HSE06 run on monoclinic ZrO₂, gold substituting for zirconium, charge 0, spin 1/2, about C1 symmetry, nucleus: Zr with 7 O at 2.05 to 2.29 Å, 2.12 Å from the atom with the most spin (remark: this charge is never the stable one; the isotropic part is numerically unsure by about 3 MHz; the isotropic part lacks core polarization) finished: principal ⁹¹Zr hyperfine value (smallest in size) = 10.5 MHz, principal ⁹¹Zr hyperfine value (middle in size) = 11.7 MHz, principal ⁹¹Zr hyperfine value (largest in size) = 13.2 MHz